| compound | symmetry | method | mass density [g/cc] | mean nearest-neighbour distance [Å] | length of lattice vector a [Å] | lattice parameter c [Å] | average of the 6 shortest interatomic distances from the Fe site [Å] |
|---|---|---|---|---|---|---|---|
| BaFePtO6 | P-31c, no. 163 | r2SCAN | 6.218 | 1.954 | 5.111 | 11.43 | 1.851 |